Crystal; Case; Theory; Remark; Adlayer thickness from the outermost atom of the uncoated surface to that of the adsorbates, disregarding hydrogen [Å]
OH-covered (0001) face of α-Al2O3 bearing 15.3 bridging OH groups per square nanometre; ordered monolayer of the aminosilane C15H35NOSi (O-H* + R-SiMe2(NMe2) → O-SiMe2R* + HNMe2, R = 11-hydroxyundecyl), areal density 2.04 nm⁻², 2-molecule supercell; rev-vdW-DF2; this kind of calculation missed its lab check; 8.2